According to DD-PBE0 on HSE06 geometries, Zn on B's site in BN [F-43m] (charge 0, spin 1/2, about C3v symmetry) has a net spin on all the B atoms of -0.01 electrons, a net spin on all the N atoms of 0.91 electrons and a net spin on all the Zn atoms of 0.09 electrons.